1. trigonal intermetallic RhPt$_2$Al$_2$ (P$\bar{3}$m1, #164): r2SCAN+SOC enthalpy of formation -0.92 eV per atom